Calculations on Zr3CoGe3 (space group C2/m) with r²SCAN yield a mean Bader effective charge QB of Zr of 1.43 e, a mean Bader effective charge QB of Co of -0.78 e and a mean Bader effective charge QB of Ge of -1.17 e. With r²SCAN, we obtain for Ca3Ga2Ge2 (space group C2/m) a mean Bader effective charge QB of Ca of 1.37 e, a mean Bader effective charge QB of Ga of -0.73 e and a mean Bader effective charge QB of Ge of -1.33 e.